With r²SCAN, we obtain for the barium lead titanium oxide Ba₄PbTi₅O₁₅ (P4/mmm) (remark: doubtful) a hole mass (harmonic mean over directions) of 1.479 m_e.
Calculations on ordered Hf₀.₅Zr₀.₅F₄ (P2) with PBE+D3(BJ) (remark: doubtful) yield a hole mass (harmonic mean over directions) of 5.106 m_e.
With rev-vdW-DF2, we obtain for the lead zinc sulfide PbZnS₂ (P-6m2) a hole mass (harmonic mean over directions) of 1.361 m_e.
Calculations on the gallium aluminum oxide GaAlO₃ (R-3) with GGA-PBE yield a hole mass (harmonic mean over directions) of 1.713 m_e.